DFT results

Compound  Space group  System  Theory  Remark  Result
Bi2Sb2Se3Te3  C2/m  neutral Sb vacancy, 30-atom cell  rMS-RPBEl  doubtful: the moment doesn't fit the electron count, so bands are partly filled on this k-mesh  total spin moment per cell 0.702 μ_B; largest atomic spin magnetic moment 0.059 μ_B
pyrochlore calcium pyroantimonate  -  neutral Sb vacancy defect (VSb), supercell size: 44 atoms  r²SCAN  -  total spin moment per cell 5 μ_B; largest atomic spin magnetic moment 0.546 μ_B
Ba3SiO5  I4/mcm  Cu substituting for Si, 1 in 4  r2SCAN+rVV10  -  total spin moment per cell 3 μ_B; largest atomic spin magnetic moment 1.028 μ_B
CaY2O4  Cmcm  substitutional vanadium on the Y site, on 1 of 8 sublattice sites  r²SCAN  -  total spin moment per cell 2 μ_B; largest atomic spin magnetic moment 1.600 μ_B
SrMnF5  C2/c  S substituting for F (site 1 of 3), 1 in 20  r2SCAN+rVV10  not the ground state  total spin moment per cell 15 μ_B; largest atomic spin magnetic moment 3.393 μ_B
K3CuC4N4  R3c  neutral N-on-C antisite (NC) (3-fold site), supercell size: 24 atoms  MS0  -  total spin moment per cell 1 μ_B; largest atomic spin magnetic moment 0.290 μ_B
CdZn5O6  C222  neutral Zn vacancy defect (VZn) (site 2 of 3), supercell size: 24 atoms  r2SCAN+D4  -  total spin moment per cell 1.986 μ_B; largest atomic spin magnetic moment 0.401 μ_B
MgCd4S5  Cm  substitutional Cl on the S site (ClS) (site 2 of 5), on 1 of 15 sublattice sites  r²SCAN  doubtful: the moment doesn't fit the electron count, so bands are partly filled on this k-mesh  total spin moment per cell 0.552 μ_B; largest atomic spin magnetic moment 0.024 μ_B
SrB2S4  R-3  substitutional As on the S site (AsS) (2-fold site), on 1 of 24 sublattice sites  PBEsol+D3(BJ)  -  total spin moment per cell 1 μ_B; largest atomic spin magnetic moment 0.225 μ_B
WPt9In2  P4/mmm  substitutional Co on the Pt site (CoPt) (site 3 of 4), on 1 of 18 sublattice sites  r²SCAN  doubtful  total spin moment per cell 1.547 μ_B
Ca2VMnO7  Cm  neutral O vacancy defect (Va_O) (site 5 of 5), supercell size: 33 atoms  r²SCAN  -  total spin moment per cell 8 μ_B; largest atomic spin magnetic moment 2.389 μ_B
ScBiFe2O6  Amm2  neutral Sc-on-Fe antisite (ScFe), supercell size: 30 atoms  r2SCAN+rVV10  not the ground state  total spin moment per cell 25 μ_B; largest atomic spin magnetic moment 3.821 μ_B